First-principles data

1. Sc3P2Se (I4/mmm): r2SCAN optical reflectivity R at 450 nm 35 %, optical reflectivity R at 550 nm 33 %, optical reflectivity R at 633 nm 32 %, optical reflectivity R at 650 nm 32 %